First-principles data

N vacancy with added H near the interface of pseudomorphic Al0.25Ga0.75N on GaN(0001), 1.6 Å into the GaN from interface 1, the Ga face, (0001), of GaN against Al0.25Ga0.75N; HSE (remark: one site in one model; not checked against measurements); binding energy (positive if bound) relative to interstitial H 5.3 Å into the GaN (Fermi level at the CBM of GaN) 1.73 eV